DFT results

r²SCAN+SOC run on Pt7AlGe2 (space group I4/mmm), Sn substituting for Ge, 1 in 6 finished: density of states within about 0.4 eV of the Fermi level = 0.402 states/eV per atom
DFT-HSE06 run on Pd₆Cu₂B (space group #225), Ni(Pd) defect, 1 in 24 (remark: doubtful) finished: density of states within about 0.4 eV of the Fermi level = 0.312 states/eV per atom
WC run on Y₈ZnP₃Te₄ (space group #166), Pᵢ⁰ defect, 32-atom cell finished: density of states within about 0.4 eV of the Fermi level = 0.424 states/eV per atom
vdW-DF-C09 run on In₃Te₄ (space group #166) finished: density of states within about 0.4 eV of the Fermi level = 0.262 states/eV per atom
DFT-PBEsol run on V₃WAl₂C₂ (space group #156), Mo(V) defect (site 3 of 3), 1 in 12 finished: density of states within about 0.4 eV of the Fermi level = 0.558 states/eV per atom
DFT-PBEsol run on Mg₂Rh₅B₂Ge (space group #127), Zn(Mg) defect, 12.5% Zn finished: density of states within about 0.4 eV of the Fermi level = 0.227 states/eV per atom
DFT-r2SCAN run on PtAuAl₄ (space group #123), V(Au)⁰ defect, 24-atom cell finished: density of states within about 0.4 eV of the Fermi level = 0.376 states/eV per atom
DFT-HSE06 run on RhAu₂Bi₄ (space group #12), V(Rh)⁰ defect, 28-atom cell finished: density of states within about 0.4 eV of the Fermi level = 0.395 states/eV per atom
r²SCAN+SOC run on Ta₃ZnC₂ (space group #194) finished: density of states within about 0.4 eV of the Fermi level = 0.370 states/eV per atom
SOGGA run on Zr₂TiVS₈ (space group #10), Se(S) defect (site 4 of 4), 1 in 16 finished: density of states within about 0.4 eV of the Fermi level = 0.299 states/eV per atom, spin polarisation near the Fermi level = 63.99 %, net spin moment of the cell = 2.002 μB, largest spin moment on one atom = 1.334 μB
PBEsol+SOC run on TbCu₄In (space group #216), Ag(Cu) defect, 1 in 16 finished: density of states within about 0.4 eV of the Fermi level = 1.107 states/eV per atom, net spin moment of the cell = 23.71 μB, largest spin moment on one atom = 5.688 μB, largest orbital moment on one atom, in size = 1.802 μB
HSE06+D3(BJ) run on Ta₄MoSe₁₀ (space group #8), Bi(Ta) defect (site 3 of 4), 1 in 12 finished: density of states within about 0.4 eV of the Fermi level = 0.397 states/eV per atom
SOGGA run on double perovskite La₂ZnRhO₆ finished: density of states within about 0.4 eV of the Fermi level = 0.524 states/eV per atom, spin polarisation near the Fermi level = -33.67 %, largest spin moment on one atom = 0.554 μB
DFT-HSE06 run on BaAgSi (space group #71), V(Ba)⁰ defect, 24-atom cell finished: density of states within about 0.4 eV of the Fermi level = 0.483 states/eV per atom
DFT (LDA) run on A15 Nb₃Al finished: density of states within about 0.4 eV of the Fermi level = 1.297 states/eV per atom
optB88-vdW run on NbMo₂Pt (space group #131), Re(Mo) defect, 1 in 16 finished: density of states within about 0.4 eV of the Fermi level = 1.085 states/eV per atom